Q: What does HSE06 give for CdHg5Te6 in P31m?
A: The theoretical Eg is 0.24 eV.